First-principles data

compound & space group & case & functional & remark & result & experiment \\
\hline
(010)-oriented Y$_6$CuSe$_3$S$_2$ surface & C2/m & 17.8 Å thick layer & HSE06 hybrid DFT & - & density of states within about 0.2 eV of the Fermi level 0.252 states/eV per atom & - \\
ordered Hf$_{0.5}$Ti$_{0.5}$Al$_{1.875}$Ga$_{0.125}$ & Imm2 & dopants on nearby sites & r2SCAN meta-GGA & - & density of states within about 0.4 eV of the Fermi level 0.368 states/eV per atom; interaction energy of the pair (negative for attraction) 0.038 eV & - \\
MgZn2F6 & P-31m & (10-10) surface, 17.7 Å film & HSE06 hybrid DFT & - & mean distance to the nearest neighbour 1.997 Å; distance between the film's outermost nuclei 16.38 Å; shortest distance between two atoms 1.884 Å & - \\
Zr$_2$ZnGa$_3$ & R$\bar{3}$m & point defect Hf$_{\mathrm{Zr}}$, site fraction 1/8 & DFT (PBEsol) & - & density of states within about 0.4 eV of the Fermi level 0.458 states/eV per atom & - \\
InGa$_5$P$_6$ & Pmm2 & point defect V$_{\mathrm{P}}^{×}$ (site 1 of 4), cell size N$_{atoms}$ = 24 & HSE06 hybrid DFT & doubtful & theoretical widest gap near the Fermi level 0.595 eV; net spin moment of the cell 0.500 μB; largest spin moment on one atom 0.090 μB & - \\
Sr$_3$As$_2$ & Immm & - & HSE06 hybrid DFT & doubtful: it includes the strain energy of another functional's geometry & formation energy -1.17 eV/atom & Sr3As2 (phase not stated): formation enthalpy = -147.3 kcal/mol (298 K) \\
GdMnGe$_2$O$_7$ & Cmme & - & DFT (PBEsol) & - & largest spin moment on one atom 6.886 μB & - \\
Ag4Cu3Al & R3m & (11-20) surface, 5.6 Å film & HSE06 hybrid DFT & - & work function 4.09 eV & - \\
A15 Ta$_3$Au & - & point defect Y$_{\mathrm{Au}}$, site fraction 1/8 & rMS-RPBEl & - & density of states within about 0.4 eV of the Fermi level 1.049 states/eV per atom & - \\
Ta$_2$Si & I4/mcm & point defect Sn$_{\mathrm{Si}}$, site fraction 1/8 & r²SCAN-L & - & substitution energy 3.06 eV & - \\
Sr$_2$BiSbO$_2$S$_3$ & Cm & - & HSE06 hybrid DFT & - & formation energy -1.58 eV/atom & - \\
Mg$_4$Au$_5$Cu & P4/mmm & - & HSE06 hybrid DFT & - & formation energy -0.49 eV/atom & - \\